When SnGe2SeTe2 [P3m1] is calculated with vdW-DF (remark: doubtful), the hole conductivity effective mass (directional harmonic mean) is 0.132 mₑ.
We ran DFT (r2SCAN) on NaLiCu2TiSe4 [P-42m] (remark: doubtful) and found that its hole conductivity effective mass (directional harmonic mean) is 0.716 mₑ.
We ran DFT (LDA) on the hafnium zirconium sulfide Hf3ZrS8 [P-3m1] and found that its hole conductivity effective mass (directional harmonic mean) is 0.722 mₑ.
When Sb4S3Te3 [C2/m] is calculated with DFT-PBE, the hole conductivity effective mass (directional harmonic mean) is 0.354 mₑ.
We ran DFT-PBEsol on NaH3SeO5 [Cc] (remark: doubtful: two programs disagree under PBEsol) and found that its hole conductivity effective mass (directional harmonic mean) is 7.870 mₑ.
We ran PBE+D3(BJ) on Bi2Sb2S3Te2Se [Cm] (remark: doubtful) and found that its hole conductivity effective mass (directional harmonic mean) is 0.418 mₑ.
When the hafnium zirconium titanium oxide HfZr2TiO8 [I-4] is calculated with GLLB-SC (remark: doubtful), the hole conductivity effective mass (directional harmonic mean) is 2.166 mₑ.
We ran optB88-vdW on a two-dimensional (2D) nanosheet of Sb2S3 [R-3m] (2 layers thick) and found that its hole conductivity effective mass (directional harmonic mean) is 1.472 mₑ.
We ran PBE+D3(BJ) on In8Se5S3 [Cm] and found that its hole conductivity effective mass (directional harmonic mean) is 0.157 mₑ.
When the indium gallium phosphide InGa3P4 [Cm] is calculated with GLLB-SC, the hole conductivity effective mass (directional harmonic mean) is 0.276 mₑ.
When Cd3F2Br2Cl2 [Fmmm] is calculated with DFT-PBEsol (remark: doubtful), the hole conductivity effective mass (directional harmonic mean) is 0.689 mₑ.
When Ca2I3Br [C2/m] is calculated with DFT-PBEsol, the hole conductivity effective mass (directional harmonic mean) is 0.804 mₑ and the enthalpy of mixing ΔH_mix from the Pnnm end members CaBr2 and CaI2 is 6.877 meV atom⁻¹.
When Cd2Zn2SeTe3 [R3m] is calculated with DFT-PBE, the hole conductivity effective mass (directional harmonic mean) is 0.174 mₑ.
We ran optB88-vdW on γ-P3N5 [Imm2] (remark: doubtful) and found that its hole conductivity effective mass (directional harmonic mean) is 1.051 mₑ.
When Si3GeN4O2 [P1] is calculated with DFT-PBEsol (remark: doubtful), the hole conductivity effective mass (directional harmonic mean) is 2.866 mₑ.
When HfZrGe2O8 [I-4m2] is calculated with RPBE, the hole conductivity effective mass (directional harmonic mean) is 2.496 mₑ.